First-principles data

Calculations on AlIn (space group Pmmn) with PET-OMAD-S (machine-learned potential) yield an energy relative to the Pmma order of -14.67 meV/atom.